Crystal & Symmetry & System & Functional & Result \\
\hline
Ti2CN & I4_1/amd, #141 & one H atom captured by the N monovacancy, H coordinated by 6 Ti & DFT (r2SCAN) & smallest ħω of the three localized H modes in a rigid host lattice 101 meV; intermediate ħω of the three localized H modes in a rigid host lattice 101 meV; vibrational quantum hν of H in a rigid host (stiffest of three modes) 103 meV \\
V2N & P-31m, #162 & H interstitial migration, H adjacent to 3 V at the highest saddle for diffusion parallel to the (001) plane & DFT (r2SCAN) & lower H vibrational frequency ħω normal to the jump path in a rigid host lattice 179 meV; energy ħω of the higher of the two H modes transverse to the diffusion path (frozen lattice) 269 meV \\
VN & P-6m2, #187 & H interstitial migration, at the energy maximum along the 3D migration pathway, H 1-fold coordinated by N, host N pushed off regular sites & DFT (r2SCAN) & lower H vibrational frequency ħω normal to the jump path in a rigid host lattice 255 meV; energy ħω of the higher of the two H modes transverse to the diffusion path (frozen lattice) 380 meV \\
Ti2AlN & P63/mmc & H trapped at a vacancy of Al, H next to 3 Ti & DFT (r2SCAN) & smallest ħω of the three localized H modes in a rigid host lattice 130 meV; intermediate ħω of the three localized H modes in a rigid host lattice 148 meV; vibrational quantum hν of H in a rigid host (stiffest of three modes) 148 meV \\
TiSi2 & Cmcm, #63 & H interstitial defect (H_i), H at its preferred site, with 2 Si and 2 Ti in its coordination shell & DFT (r2SCAN) & smallest ħω of the three localized H modes in a rigid host lattice 103 meV; intermediate ħω of the three localized H modes in a rigid host lattice 127 meV; vibrational quantum hν of H in a rigid host (stiffest of three modes) 160 meV \\